First-principles data

TiN(111) with a full O layer on the sites of the next N layer and one third of the O terminated by H, versus amorphous SiO₂ (4.1 OH/nm²), initial uptake of HfCl4 after the inhibitor acetic acid (100 Pa; a full layer wherever it stays), precursor at 10 Pa by transition-state theory on rev-vdW-DF2//r²SCAN+rVV10 (no better than guessing on published processes) (remark: this method missed its lab check on sticking probabilities; first steps on ideal surfaces, not a film's selectivity; one patch of a glass that a learned potential made; the slab has a lower form; this approach missed its lab check on selectivity; uptake on SiO2 may be too low; uptake on oxidised TiN is rough) → log₁₀(r(oxidised TiN)/r(SiO₂)), T = 150 °C 5.4